NbMoRu2 [P4/mmm], +0.75% biaxial strain in the (100) plane by GGA-PBEsol -> unit-cell parameter c 7.434 Å, mass density 10.79 g cm⁻³, average nearest-neighbour interatomic distance 2.707 Å, minimum distance from Ru to its nearest neighbors 2.675 Å, longest Ru–X distance (X = first-shell neighbor) 2.864 Å, lattice strain Δd/d0 of the (100) planes -0.655 %